Calculated properties

- the reactant complex of the gas-phase abstraction Pt(CH3)2(CO)2 + Cl → Pt(CH2)(CH3)(CO)2 + HCl, doublet: ωB97X-D3(BJ) entropy at 298 K and 1 bar relative to the separated reactants -112.8 J/(mol K), Pt-Cl distance (additional bond between the two reactants) 2.46 Å, Pt-Cl Mayer bond order (additional bond between the two reactants) 0.73, total Hirshfeld charge on the first reactant's atoms 0.33 e, net spin population on the first reactant's atoms 0.66
- B on Si's site near the interface of Si3N4 on Si(001), 0.7 Å into the Si from interface 1: HSE06 (remark: one site in one model; shallow levels aren't counted; includes a wider rearrangement of the stack) stable charge with the Fermi level at the VBM of Si 1 e, stable charge with the Fermi level at the CBM of Si -1 e
- abstraction B(CH$_3$)$_3$(g) + F(g) → B(CH$_2$)(CH$_3$)$_2$(g) + HF(g): r2SCAN-D4//ωB97X-D3(BJ) reaction enthalpy at 298 K -169.2 kJ/mol
- wurtzite GaN (space group P63mc), Ru on Ga's site, charge 0, spin 1/2, about Cs symmetry, nucleus: Ga with 4 N at 1.91 to 1.95 Å, 3.25 Å from the atom with the most spin, mean of 2 alike: PBEsol on HSE06 geometries (remark: the isotropic part lacks core polarization) isotropic ⁶⁹Ga hyperfine coupling a 51.1 MHz, axial ⁶⁹Ga hyperfine coupling b (A∥ = a + 2b) 3.06 MHz
- a-GaZnO (Ga:Zn = 1:1), O atom (neighbours Ga at 1.84 Å (which has 4 O), Ga at 1.86 Å (4 O), Zn at 1.95 Å (4 O)), no defects, quench #6, broadening = 1 eV, energy calibrated to expt. ZnO peak: LAK with a full core hole on r2SCAN geometries (remark: not checked against measurements; a learned potential made the glass) peak cross-section of the O K-edge absorption (1st of 2 peaks) 1.23 Mb, peak cross-section of the O K-edge absorption (2nd of 2 peaks) 0.37 Mb
- adsorbate-free β-Ga$_2$O$_3$(010), N atom (in H8NSi3; bonded to 3 Si, and to Ga of the surface) of reacted trisilylamine (split into H8NSi3 (on Ga and O) and H (on Ga)), coverage = 0.73/nm2: r2SCAN+rVV10 (remark: the surface is metastable, as it has a lower form; other products may be lower) shortest bond length N-Si 1.78 Å, longest bond length N-Si 1.84 Å, bond length N-Ga (to the surface) 2.10 Å, height above the adsorbate-free surface's top heavy atom 1.7 Å
- bare Ge(100) in the p(2×2) buckled-dimer reconstruction, C atom (bonded to 3 H and C; one of 2 alike) of intact adsorbed AlMe2(OiPr), coverage = 0.78/nm2: r2SCAN ΔSCF on r2SCAN+rVV10 geometries (remark: not checked against measurements) core-level C 1s binding-energy shift (relative to C bonded to 3 H and C in gaseous AlMe2(OiPr)) -0.84 eV, initial-state part of the C 1s shift (relative to C bonded to 3 H and C in gaseous AlMe2(OiPr)) 0.79 eV, final-state (screening) part of the C 1s shift (relative to C bonded to 3 H and C in gaseous AlMe2(OiPr)) -1.63 eV
- m-HfO$_2$, N$_\text{i}$–Nb$_\text{Hf}$ complex, charge state +2: r2SCAN Bader charge of O (mean over 2 atoms 1.5 Å from the defect's centre) -0.90 e, Bader charge of O (one atom 2.2 Å from the defect's centre) -1.29 e, Bader charge of O (one atom 2.3 Å from the defect's centre) -1.31 e, Bader charge of O (one atom 2.4 Å from the defect's centre) -1.26 e, Bader charge of O (one atom 2.8 Å from the defect's centre) -1.30 e, Bader charge of O (one atom 2.9 Å from the defect's centre) -1.29 e